Crystal  Symmetry  Case  Functional  Result
NaLiBe2P2  P-3m1  on the lattice of NaLiBe2As2  HSE06  calculated band gap 2.4 eV
KY₂FeO₆  R3̄  -  TPSSh  magnetic moment 0.3 μB/atom
ordered Sn₀.₂₅Si₀.₇₅  P3̄m1  +3% uniaxial strain along [0001]  PET-OMAD-S (machine-learned potential)  energy relative to the unstrained cell 8.568 meV/atom; uniaxial stress, positive in tension 3.870 GPa
Cd₃Zn₂S₄Se  R3m  -1% uniaxial strain along [11-20]  PBE0+SOC  calculated band gap 2.2 eV